{"formula": "Ir self-diffusion along the coincidence interface of Ir(111) with N-terminated wurtzite AlN(000-1)", "case": "matched at 4:3 surface cells, rotated by 30°, AlN strained by 1% and 1%", "xc": "DFT (PBEsol)", "remark": "the same calculation in r2SCAN missed its lab check; an idealized interface", "energy of formation of an Ir vacancy [eV]": 1.90, "energy required to form an Ir self-interstitial [eV]": 0.32}
{"formula": "Ir self-diffusion along the coherent interface of Ir(111) with Ru(0001)", "case": "matched at 1:1 surface cells, rotated by 0°, Ru strained by 0.5% and 0.5%", "xc": "RPBE", "remark": "the same calculation in r2SCAN missed its lab check; an idealized interface", "energy of formation of an Ir vacancy [eV]": 1.59}
{"formula": "Ir self-diffusion along the Σ5 (001) twist grain boundary in fcc Ir", "xc": "RPBE", "remark": "the same calculation in r2SCAN missed its lab check", "energy of formation of an Ir vacancy [eV]": 1.08}